N adatom on Ir(111) precovered with 5.8 N atoms per nm², surface cell area 1.03 nm² | r²SCAN+rVV10//rev-vdW-DF2 (remark: the same calculation in rev-vdW-DF2 missed its lab check on clean surfaces) | E_f (vs. NH₃(g), H₂(g)) 1.50 eV | change in E_ads with respect to the pristine surface (positive = less strongly bound) 0.98 eV
a-Al₂O₃-coated a-In₃GaZn₂O₈, Zn atom (bonded to 3 O at 1.92 to 2.06 Å, 1 Zn at 2.44 Å and 1 In at 2.95 Å; 1.5 Å from the defect's centre; 5.4 Å into the amorphous In3GaZn2O8 from the interface) at an O vacancy (charge 0; 5.2 Å into the amorphous In3GaZn2O8 from the interface) in a stack | r²SCAN ΔSCF on HSE06 geometries (remark: atoms' shifts narrowly missed their lab check; one small model of the interface) | Zn 2p chemical shift relative to the same atom in the absence of the defect 0.05 eV
zinc-blende InP (space group F4̄3m, #216), iron dopant on an indium site (Fe_In), charge -1, spin 2, about D2d symmetry, nucleus: In with 4 P at 2.54 to 2.57 Å, 4.13 Å from the atom with the most spin, mean of 8 alike | PBEsol on HSE06 geometries (remark: a mean over unlike nuclei or directions; another electronic state than HSE06's; the isotropic part lacks core polarization) | isotropic part of the ¹¹⁵In hyperfine interaction 21.8 MHz | ¹¹⁵In anisotropic HF coupling A_aniso (A∥ = A_iso + 2A_aniso) 1.41 MHz
diffusion of the pair of substitutional Cl and a vacancy on Ti sites in bulk C54 TiSi2 | DFT-PBEsol (remark: not checked against measurements; the defect's lowest form includes an antisite, and might come apart; a path might leave an antisite behind) | migration energy 3.90 eV
amorphous gallium zinc oxide with an atomic Ga:Zn ratio of 1:1, Zn atom (bonded to 4 O at 1.95 to 2.06 Å), defect-free quenched configuration #3 | LAK on r²SCAN geometries (remark: such values missed their lab check; a learned potential made the glass) | ⁶⁷Zn NMR quadrupolar coupling parameter C_Q 21.0 MHz
monoclinic ZrO2 (space group P21/c), Ti on Zr's site, charge -1, spin 1/2, about C1 symmetry, nucleus: O with 3 Zr at 2.13 to 2.23 Å and 1 Ti at 2.18 Å, 2.18 Å from the atom with the most spin | r²SCAN on HSE06 geometries | local spin population from Voronoi analysis 0.016 electrons
clean β-Si₃N₄(0001) slab, C atom (bonded to N and 3 C; C-N 1.50 Å, C-C 1.53 Å) of intact adsorbed W(NtBu)2(NMe2)2, coverage = 0.67/nm2 | PBEsol ΔSCF on r²SCAN+rVV10 geometries (remark: its lab check passed, but had no case like this; the surface is metastable, as it has a lower form; partly dissociated, with a bond stretched by over 18%) | binding energy Eb of the carbon 1s level with respect to the vacuum level of the surface without adsorbates (calibrated to one measured line) 291.54 eV
initially bare RuAl(110), after adsorbing 12.0 O per nm², reaction H2O(g) → O(surface) + H2(g), 1.00 nm² cell | rev-vdW-DF2//r²SCAN+rVV10 (remark: r2SCAN+rVV10 missed its lab check; a rebuilt layer, which a real surface needn't reach; r2SCAN+rVV10's magnetism here may be an artefact) | integral reaction energy at this coverage, averaged from zero coverage -1.30 eV
O_i near the SiO₂/4H-SiC interface, polar (0001) and (000-1) faces, 0.4 Å into the amorphous SiO2 from interface 2, the C face, (000-1), of 4H-SiC against SiO2, bonded to 1 C + 1 Si at charge +1, bonded to 3 Si at charge -2 | DFT (r2SCAN) (remark: one site in one model; one charge is only metastable; the same calculation in HSE06 missed its lab check) | (+1/0) charge transition level above the VBM of 4H-SiC -1.33 eV | (0/-1) charge transition level above the VBM of 4H-SiC 3.12 eV | (0/-2) charge transition level above the VBM of 4H-SiC 2.75 eV
surface reaction CHCHCHCHCCH_ads → CHCCHCHCHC_ads + H_ads on single-crystal Cu(111) | harmonic transition-state theory on RPBE//rev-vdW-DF2 | log₁₀ of the forward rate constant kf (s⁻¹) at 200 °C 10.4 | log₁₀ of the forward rate constant kf (s⁻¹) at 300 °C 10.9 | log₁₀ of the forward rate constant kf (s⁻¹) at 400 °C 11.2 | log10(k_rev/s⁻¹) at 300 °C, per site at unit coverages 7.9
Al substituting for Ni at the coincidence interface of Si-terminated NiSi2(111) with Ti-terminated TiN(111), substituting on the most open Ni site, one solute atom per 0.88 nm², matched at 7:12 surface cells, rotated by 10.9°, TiN strained by -2.8% and -2.8% | DFT (r2SCAN) (remark: not checked against measurements; an idealized interface, with no sites tried inside the TiN) | bulk-to-segregation-site energy difference for the solute, substitutional in bulk NiSi₂ as reference (negative = exothermic segregation) -1.07 eV
rock-salt MgO, nickel dopant on a magnesium site (Ni_Mg), spin-polarized, total moment 0 μB at charge state +2 and 1 μB at charge state +1 | hybrid DFT (HSE06) | mass-weighted displacement ΔQ between charge states +2 and +1 1.53 amu^½ Å | largest single-atom relaxation between charge states +2 and +1 0.22 Å
NiAl (space group Pm3̄m, #221), off-center F_Ni paired with off-center O_Ni, CsCl structure type, 108-site cell, pair separation 2.40 Å (site separation 2.86 Å), no common host neighbour, F with 2 Al neighbours, O with 4 Al neighbours | PBEsol on rescaled r²SCAN geometries (remark: not checked against measurements; may include binding to the vacancies beside the guests; the interaction reaches far, so further shells and periodic images may matter) | binding energy Eb (positive values indicate an attractive interaction) 0.961 eV
diamond cubic Si (space group Fd-3m), interstitial Mg, charge +1, spin 1/2, about Td symmetry, nucleus: Si with 4 Si at 2.34 to 2.44 Å and 1 Mg at 2.50 Å, 2.5 Å from the atom with the most spin, mean of 4 alike | hybrid DFT (HSE06) (remark: probably depends on the cell's size; sensitive to the k-mesh) | local spin population from Voronoi analysis 0.016 electrons | s-orbital spin population in the atom's PAW sphere 0.004 electrons | PAW-sphere p spin population of the atom -0.001 electrons | d-projected spin magnetization within the atom's PAW sphere 0.004 electrons
O vacancy with 2 N in place of 2 O beside it near the interface of Al2O3 on GaN(0001), 0.8 Å into amorphous Al₂O₃ from interface 1 (Ga face, (0001), of GaN) | DFT (r2SCAN) (remark: one site in one model; shallow levels aren't counted; involves a charge at which two N have bonded as N2 or its anion; the defect moves or rebonds away from this site; includes a wider rearrangement of the stack) | stable charge state at the VBM of GaN 4 e | stable charge state at the CBM of GaN 0.00 e
reaction Cu(hfac)(vtms)(g) + 2 Al(CH3)3(g) → CuAl2(s) + vtms(g) + 11/16 CF2CCHCCF(g) + 63/16 CH3F(g) + 2 CO(g) + 13/8 CH4(g), hfac: hexafluoroacetylacetonate, vtms: vinyltrimethylsilane, SiC5H12 | r²SCAN+rVV10//rev-vdW-DF2 (remark: this method missed its lab check, putting depositions too far uphill) | ΔEel for the reaction 5.00 eV | reaction free energy at 200 °C with each gas at 1 bar 0.60 eV | reaction free energy at 300 °C with each gas at 1 bar -0.28 eV | reaction free energy at 400 °C with each gas at 1 bar -1.14 eV
unfunctionalized (0001) face of hexagonal La₂O₃, O atom (bonded to Mo, and to La of the surface; one of 2 alike) of intact adsorbed MoO2Cl2, coverage = 0.83/nm2 | HSE06 ΔSCF on r²SCAN+rVV10 geometries (remark: its lab check passed, but had no case like this; the substrate's O line converged slowly; a little less sure, as it converged slowly) | O 1s relative binding energy (substrate line set to zero) 2.43 eV
excess carbon atom in a-Ta₅₀C₂₅N₂₅, results from individual cells averaged | r²SCAN on a learned potential's geometries (remark: a learned potential made the glass; too high, as those sites weren't relaxed in DFT) | median relative site energy vs. the most stable site, other sites only 3.04 eV
GaAs (space group F4̄3m, #216), ordered Bi-for-As substitution (1 per 8 As sites), cell formula Ga₈As₇Bi, SG F4̄3m, charge 0, shear plane (111), shear direction [112̄], other σij = 0 | DFT (r2SCAN) | length of the most stretched Ga–Bi bond at 17.5% shear strain 2.658 Å | length of the most stretched Ga–Bi bond at 21% shear strain 2.674 Å | length of the most stretched Ga–Bi bond at 24.5% shear strain 2.688 Å | length of the most stretched Ga–Bi bond at 28% shear strain 2.707 Å | length of the most stretched Ga–Bi bond at 31.5% shear strain 2.734 Å | length of the most stretched Ga–Bi bond at 35% shear strain 2.768 Å
monoclinic HfO2 (space group P21/c), S on O's site next to Sr on Hf's site, charge -1, spin 1/2, on the O site with 3 Hf at a mean 2.08 Å, about C1 symmetry, nucleus: O with 3 Hf at 2.06 to 2.25 Å and 1 S at 2.33 Å, 2.33 Å from the atom with the most spin | hybrid DFT (HSE06) (remark: this charge is never the stable one) | ¹⁷O A_iso -58.7 MHz | axial component of the ¹⁷O hyperfine tensor, (A∥ − A_iso)/2 -47.5 MHz | ¹⁷O CQ -3.07 MHz | EFG asymmetry parameter η 0.29 | local spin population from Voronoi analysis 0.281 electrons | s-orbital spin population in the atom's PAW sphere 0.009 electrons
Co_Al at the Al-terminated θ-CuAl₂(001)/O-terminated α-quartz SiO₂(0001) coincidence interface, solute at an Al site, 3.4 Å from the interface plane, 1.08 nm² of interface per solute atom, matching 3:5 surface unit cells, rotated 15°, SiO₂ at 3.5% and -0.4% strain | DFT (r2SCAN) (remark: not checked against measurements; an idealized interface, with no sites tried inside the SiO2; the partner has distorted; may depend strongly on the coverage) | bulk-to-segregation-site energy difference for the solute, substitutional in bulk CuAl₂ as reference (negative = exothermic segregation) -0.32 eV
gas-phase reaction CH2CHNCCH2 → CH2CNH + C2H2 | ωB97M(2)//PBE0-D3(BJ) (remark: not checked against measurements) | ΔH_rxn at 298 K 139.0 kJ/mol
wurtzite AlN, pair made of a germanium dopant on an aluminum site and a sulfur dopant on a nitrogen site (Ge_Al–S_N), charge -1, spin 1/2, about Cs symmetry, nucleus: Al with 4 N at 1.86 to 1.91 Å, 4.79 Å from the atom with the most spin, mean of 3 alike | hybrid DFT (HSE06) (remark: the sign means little, as η is near 1) | ²⁷Al nuclear quadrupole coupling constant (NQCC) -2.43 MHz | EFG asymmetry parameter η 0.98
the gas-phase oxidative addition Rh(Me-amd)(CO) + SiH2Cl2 → Rh(Me-amd)(SiH2Cl)Cl(CO), Me-amd: N,N'-dimethylacetamidinate | r²SCAN-D4//ωB97X-D3(BJ) (remark: the same calculation in ωB97M-V missed its lab check on transition metals' reaction enthalpies) | heat of reaction ΔH at 298 K -154.1 kJ/mol
otherwise clean Ge(111)2×2 with adatoms, reaction CH3* + H* → CH4(g) (recombinative desorption) at an adatom and the nearest rest atom (Ge-CH3 and Ge-H), 1.66 nm² surface cell | r²SCAN+rVV10 | change in activation barrier due to zero-point energy -0.09 eV | ZPE(separated products) − ZPE(initial state) 0.02 eV
rutile GeO₂ (space group P4₂/mnm, #136), cobalt dopant on a germanium site (Co_Ge), charge -1, atom: Ge with 6 O at 1.85 to 1.92 Å, 2.8 Å from the defect | r²SCAN ΔSCF (remark: such values missed their lab check) | Ge 2p BE shift vs. pristine crystal -0.55 eV | Ge 2p initial-state CLS vs. defect-free bulk -0.52 eV | screening contribution to the Ge 2p binding-energy shift with respect to the pristine crystal -0.03 eV
tellurium-doped GaAlAs₂ (P-4m2) containing 6.8×10²⁰ cm⁻³ of substitutional Te_As (3.12% of that sublattice), long-range-ordered alloy, regularly spaced neutral dopants, constrained to the pristine r2SCAN cell, no SO coupling | DFT (r2SCAN) (remark: not checked against measurements) | Γ-valley offset from the conduction band edge in the undoped material 0.074 eV | Δ(EΓ − Ec) of the Γ conduction valley on doping 0.002 eV | EC at 0.94 of ΓM minus E_CBM (undoped host) 0.304 eV | change on doping in the energy of the conduction valley at 0.94 of the way from Γ to M relative to the band edge -0.019 eV
Co_5 on TiN(111) where O fully occupies the sites of the next N layer and one O in three carries H, most favorable adsorption geometry found, cluster unreacted with the surface | r²SCAN+rVV10 (remark: this method missed its lab check; a larger cell may hold a lower, longer shape; rests on an intact structure that is metastable against reacting with the surface; an idealized termination) | average adatom–adatom binding energy per atom of the cluster, isolated-adatom reference (positive = attractive) 0.99 eV | E_(N−1) + E1 − EN (adsorbed clusters and isolated adatom) 1.51 eV | cohesive energy per atom of the adsorbed cluster, including its bonding to the surface, vs. free atoms (positive = bound) 2.77 eV | E_3 + E_2 − EN (adsorbed clusters, N the total number of atoms) 2.16 eV
CH₃ on CH₃O-covered, Si-terminated NbSi₂(101̄2) (CH₃O coverage 7.8 nm⁻²), surface cell area 1.53 nm² | rev-vdW-DF2 (remark: the surface itself rearranges; the layer rearranges into a higher form than its reference, and a lower one may exist) | minimum bond length from adsorbed-species carbon to surface silicon 1.91 Å | max. C-H bond length (adsorbate) 1.10 Å
beta-Ga₂O₃, pair made of a calcium dopant on a gallium site and an oxygen vacancy defect (Ca_Ga–Vac_O), O site with 3 Ga neighbours at a mean 1.91 Å and Ga site with 6 O neighbours at a mean 2.00 Å, magnetic moment 1 μ_B at q = +2 and 0 μ_B at q = +1, metastable configuration at q = +2 | DD-r²SCAN (remark: the carrier changes its orbital on the way; the host also self-traps holes; such barriers missed their lab check, and real ones can be far lower) | hole capture barrier from Marcus theory (initial charge state +1) 0.02 eV
RuTi (space group Pm3̄m, #221), solute Cr atoms, chemical potentials bounded by the elemental phases or spontaneous vacancy formation, competing compounds not considered | PBEsol on r²SCAN geometries (remark: the same calculation in r2SCAN missed its lab check; this route is in doubt) | equilibrium Ea for Ru-vacancy-assisted diffusion from the ground-state site, Ru-rich 7.43 eV | Q (V_Ti mechanism, equilibrium, Ru-rich, from the most stable site) 4.83 eV | Q (V_Ru mechanism, equilibrium, Ti-rich, from the most stable site) 5.45 eV | equilibrium Ea for Ti-vacancy-assisted diffusion from the ground-state site, Ti-rich 8.88 eV
clean (110) surface of GaP, etch step ClF3(g) → Cl (on 1 P) + F (on 1 Ga and 1 P) + 2 F (each on 1 Ga), with the surface's Ga-P parted (ClF3 breaking its Cl-F bond), 1.25 nm² surface cell | rev-vdW-DF2//r²SCAN+rVV10 (remark: not checked against measurements) | reaction energy ΔEr from the isolated reactants to the product -7.56 eV